| Formula | Case | Theory | Remark | Defect transition level (+1/-1) above E<sub>V</sub> of InAs [eV] |
|---|---|---|---|---|
| F-decorated O vacancy near the Al<sub>2</sub>O<sub>3</sub> interface on the In-terminated InAs(001) surface | 0.4 Å into the amorphous Al2O3 from interface 1, the upper cation-terminated (001) face of InAs against Al2O3 | TASK | one site in one model; one charge is only metastable; includes a wider rearrangement of the stack; the same calculation in HSE06 missed its lab check | 1.24 |